Simulation summary

gaseous RuFCl3⁺, doublet, cation of: trichlorofluororuthenium by ωB97X-D3(BJ) => Hirshfeld charge on the Ru atom 0.79 e, Hirshfeld charge on the F atom -0.11 e, least positive Hirshfeld charge on one Cl atom 0.10 e, most positive Hirshfeld charge on one Cl atom 0.12 e, Hirshfeld spin population on the Ru atom 0.60, Hirshfeld spin population on the F atom 0.06
gaseous RuBr(CO)4⁺, singlet, cation of: bromotetracarbonylruthenium by ωB97X-D3(BJ) => Hirshfeld charge on the Ru atom 0.43 e, Hirshfeld charge on the Br atom -0.08 e, least positive Hirshfeld charge on one carbonyl ligand 0.14 e, most positive Hirshfeld charge on one carbonyl ligand 0.18 e
gaseous Ru(PH3)⁻, doublet, anion of: (phosphine)ruthenium by ωB97X-D3(BJ) (remark: a ground state's spin is unsure) => Hirshfeld charge on the Ru atom -0.72 e, Hirshfeld charge on the phosphine ligand -0.28 e, Hirshfeld spin population on the Ru atom 0.99, Hirshfeld spin population on the phosphine ligand 0.01
gaseous RuOCl3⁺, triplet, cation of: trichlorooxoruthenium by ωB97X-D3(BJ) => Hirshfeld charge on the Ru atom 0.83 e, Hirshfeld charge on the O atom -0.09 e, Hirshfeld charge on each Cl atom 0.09 e, Hirshfeld spin population on the Ru atom 1.04, Hirshfeld spin population on the O atom 0.30, Hirshfeld spin population on each Cl atom 0.22
gaseous RuCl(CO)4⁻, singlet, anion of: tetracarbonylchlororuthenium by ωB97X-D3(BJ) => Hirshfeld charge on the Ru atom 0.14 e, Hirshfeld charge on the Cl atom -0.43 e, least positive Hirshfeld charge on one carbonyl ligand -0.18 e, most positive Hirshfeld charge on one carbonyl ligand -0.17 e
gaseous RuF(CO)2, name: dicarbonylfluororuthenium by ωB97X-D3(BJ) => Hirshfeld charge on the Ru atom 0.48 e, Hirshfeld charge on the F atom -0.37 e, least positive Hirshfeld charge on one carbonyl ligand -0.07 e, most positive Hirshfeld charge on one carbonyl ligand -0.04 e, Hirshfeld spin population on the Ru atom 0.98, Hirshfeld spin population on the F atom 0.01
gaseous Ru(Me-amd)2(CO)⁺, doublet, cation of: carbonylbis(N,N'-dimethylacetamidinato)ruthenium by ωB97X-D3(BJ) => Hirshfeld charge on the Ru atom 0.60 e, Hirshfeld charge on each N,N'-dimethylacetamidinato ligand 0.16 e, Hirshfeld charge on the carbonyl ligand 0.08 e, Hirshfeld spin population on the Ru atom 0.54, Hirshfeld spin population on each N,N'-dimethylacetamidinato ligand 0.22, Hirshfeld spin population on the carbonyl ligand 0.03
gaseous RuCl3⁻, quintet, anion of: ruthenium trichloride by ωB97X-D3(BJ) => Hirshfeld charge on the Ru atom 0.29 e, Hirshfeld charge on each Cl atom -0.43 e, Hirshfeld spin population on the Ru atom 3.30, Hirshfeld spin population on each Cl atom 0.23
gaseous Ru(C4H6)(CO)3⁻, doublet, rearranged, anion of: (butadiene)tricarbonylruthenium by ωB97X-D3(BJ) => Hirshfeld charge on the Ru atom 0.20 e, Hirshfeld spin population on the Ru atom 0.57
gaseous Ru(dmpd)2⁺, doublet, cation of: bis(2,4-dimethylpentadienyl)ruthenium by ωB97X-D3(BJ) => Hirshfeld charge on the Ru atom 0.48 e, Hirshfeld charge on each 2,4-dimethylpentadienyl ligand 0.26 e, Hirshfeld spin population on the Ru atom 0.77, Hirshfeld spin population on each 2,4-dimethylpentadienyl ligand 0.11
gaseous RuO3F⁻, triplet, anion of: fluorotrioxoruthenium by ωB97X-D3(BJ) => Hirshfeld charge on the Ru atom 0.74 e, Hirshfeld charge on each O atom -0.46 e, Hirshfeld charge on the F atom -0.35 e, Hirshfeld spin population on the Ru atom 0.98, Hirshfeld spin population on each O atom 0.33, Hirshfeld spin population on the F atom 0.03
gaseous Ru(allyl)2(cod)⁻, doublet, rearranged, anion of: bis(allyl)(1,5-cyclooctadiene)ruthenium by ωB97X-D3(BJ) (remark: the ion is at best metastable) => Hirshfeld charge on the Ru atom 0.42 e, Hirshfeld spin population on the Ru atom 0.65
gaseous RuCl2(CO), name: carbonyldichlororuthenium by ωB97X-D3(BJ) => Hirshfeld charge on the Ru atom 0.53 e, Hirshfeld charge on each Cl atom -0.27 e, Hirshfeld charge on the carbonyl ligand 0.01 e, Hirshfeld spin population on the Ru atom 1.78, Hirshfeld spin population on each Cl atom 0.12, Hirshfeld spin population on the carbonyl ligand -0.02
gaseous Ru(C2H4)(CO)⁻, doublet, anion of: carbonyl(ethylene)ruthenium by ωB97X-D3(BJ) => Hirshfeld charge on the Ru atom -0.03 e, Hirshfeld charge on the ethylene ligand -0.50 e, Hirshfeld charge on the carbonyl ligand -0.47 e, Hirshfeld spin population on the Ru atom 1.12, Hirshfeld spin population on the ethylene ligand -0.02, Hirshfeld spin population on the carbonyl ligand -0.10